First-principles data

the gas-phase reaction MoCpEt(CO)3 + H2 → MoCpH(CO)3 + C2H6 was studied in r²SCAN-D4//PBE0-D3(BJ) (remark: not checked against measurements; oxidative addition wasn't searched), where its enthalpy of activation, ΔH‡, at T = 298 K for a single step, with separated reactants as the zero of enthalpy equals 178.0 kJ/mol.